With r²SCAN, we obtain for the (100) surface of LaIrSn3 in I4mm (7.1 Å film) a specific surface energy of 0.85 J/m².
Calculations on Co4InO8(001) in F-43m, #216 (thickness t = 12.2 Å) with r²SCAN (remark: doubtful: the run may have ended in a false, metastable or unconverged electronic or spin state) yield a specific surface energy of 0.88 J/m².
Calculations on the (10-10) surface of MgYAu2 in P63/mmc (4.0 Å film) with GGA-PBEsol yield a specific surface energy of 1.47 J/m².
With SevenNet-0 (machine-learned potential), we obtain for AgZn4(110) in I4/m, #87 (thickness t = 13.0 Å) a specific surface energy of 0.79 J/m².